{"formula": "Gd1 O4 Sb1", "sg": "P21/c", "xc": "r²SCAN", "mean-field transition temperature TMF [K]": 4.1, "Curie–Weiss θ [K]": -6.0, "total magnon bandwidth W_mag [meV]": 0.35, "highest magnon speed [km/s]": 0.039}